Calculated properties

Formula, Space group, Functional, Theoretical least direct gap [eV]
VSbS3, R-3, HSE, 1.25